Crystal, Symmetry, Case, Theory, Result
trigonal BaSrHgAs2, #156, "uniaxial strain ∥ [1-100]: +4.5%, transverse dimensions constant", DFT (PBEsol), nearest-neighbor distance averaged over all atoms 3.027 Å; smallest first-neighbour distance of strontium 3.073 Å; longest Sr–neighbour distance in the first coordination sphere 3.777 Å
Sn3SiGe4, Amm2, "+1.6% uniaxial strain along [001], other dimensions held", DFT (PBE), nearest-neighbor distance averaged over all atoms 2.580 Å; smallest first-neighbour distance of tin 2.646 Å; longest Sn–neighbour distance in the first coordination sphere 2.806 Å
SnSi3, R3m, on the lattice of GeSi3, DFT (PBE), nearest-neighbor distance averaged over all atoms 2.341 Å; Sn-site bond length averaged over the 4 nearest neighbours 2.473 Å
tetragonal TiO2, #136, at the lattice parameters of GeO2, DFT (PBEsol), nearest-neighbor distance averaged over all atoms 1.892 Å; Ti-site bond length averaged over the 6 nearest neighbours 1.898 Å